Calculations on a (11-20) slab of iron palladium (R-3m, no. 166) (t_film = 9.5 Å) with GGA-PBE yield a vacuum work function of 4.4 eV.
Calculations on a (001) slab of beta-antimony dioxide (C2/c, no. 15) (t_film = 9.1 Å) with PBE+D3(BJ) yield a vacuum work function of 5.1 eV.
With r²SCAN, we obtain for a (100) slab of CoNi2Si6 (I4/mmm, no. 139) (t_film = 7.6 Å) a vacuum work function of 5.0 eV.
Calculations on a (001) slab of CePtSi2 (Cmcm, no. 63) (t_film = 8.5 Å) with GGA-PBE yield a vacuum work function of 4.0 eV.
Calculations on a (11-20) slab of C2MoTa (P-6m2, no. 187) (t_film = 8.9 Å) with GGA-PBEsol yield a vacuum work function of 4.1 eV.
Calculations on arsenic replacing selenium in a sheet of tungsten sulfide selenide (14.3% As-doped) with HSE (remark: doubtful: the k-mesh, or the interpolation on it, may be too coarse) yield a vacuum work function of 5.6 eV.
With DFT-LDA, we obtain for a (100) slab of Be2CaGe2 (P4/nmm, no. 129) (t_film = 5.9 Å) a vacuum work function of 4.4 eV.
Calculations on a (10-10) slab of MoN2V (P-3m1, no. 164) (t_film = 9.6 Å) with r²SCAN+rVV10 yield a vacuum work function of 4.4 eV.
Calculations on a (010) slab of ordered Hf0.5Zr0.5Si (Pmc21, no. 26) (t_film = 15.9 Å) with r²SCAN yield a vacuum work function of 3.9 eV.
Calculations on the (001) surface of NiCoB2 (P21/m) (10.7 Å film) with GGA-PBEsol yield a vacuum work function of 4.7 eV.
With PBEsol+D3, we obtain for tin replacing antimony (site 2 of 2) in a sheet of ordered BiSbSe0.5S0.5Te2 (substituted fraction x = 1/4) (remark: doubtful) a vacuum work function of 5.6 eV.
Calculations on the (110) surface of Cu (Fm-3m) (7.5 Å film) with DFT-LDA yield a vacuum work function of 4.8 eV. In the lab, it shows a work function of 4.48 eV (fcc, single crystal, (110) face, photoemission).
Calculations on a (010) slab of ordered PtGe0.5Si0.5 (P21/m, no. 11) (t_film = 3.7 Å) with BLYP yield a vacuum work function of 4.6 eV.
With r²SCAN, we obtain for the (001) surface of Fe2Si (I4/mmm) (8.8 Å film) (remark: doubtful) a vacuum work function of 4.5 eV.
Calculations on a (110) slab of Ag2Sr (Imma, no. 74) (t_film = 4.0 Å) with GGA-PBEsol yield a vacuum work function of 2.9 eV.
Calculations on the (010) surface of PtPdSi2 (Pmc21) (12.0 Å film) with WC yield a vacuum work function of 4.8 eV.
Calculations on a (010) slab of ordered Mg0.25Cd0.25Zn0.5O (Amm2, no. 38) (t_film = 11.8 Å) with r²SCAN yield a vacuum work function of 5.4 eV.
Calculations on a (100) slab of Ge2PtZr (Pmn21, no. 31) (t_film = 6.2 Å) with GGA-PBE yield a vacuum work function of 4.3 eV.
Calculations on a (100) slab of ordered Pt2Ge0.5Si0.5 (C2/m, no. 12) (t_film = 6.6 Å) with GGA-PBE yield a vacuum work function of 4.8 eV.
With GGA-PBEsol, we obtain for a neutral tungsten monovacancy in a sheet of HfSTe3W (36-atom simulation cell) (remark: doubtful) a vacuum work function of 4.9 eV.
With DFT-LDA, we obtain for a (10-10) slab of CaGa2 (P63/mmc, no. 194) (t_film = 7.7 Å) a vacuum work function of 4.5 eV.
Calculations on phosphorus replacing tellurium (next to 3 Ge and 3 Sb) in a sheet of GeSb2SeTe3 (substituted fraction x = 1/12) with GGA-PBEsol (remark: doubtful) yield a vacuum work function of 4.8 eV.
Calculations on a (001)-oriented film of Ge6NbTa2 (film thickness ca. 14 Å, {0001} surface in the underlying hexagonal setting, W substitution at the outermost Ta positions) with rev-vdW-DF2 yield a vacuum work function of 4.8 eV.
Calculations on a (10-10) slab of Au3CoCu2Sn6 (P-3m1, no. 164) (t_film = 3.6 Å) with vdW-DF-cx yield a vacuum work function of 4.4 eV.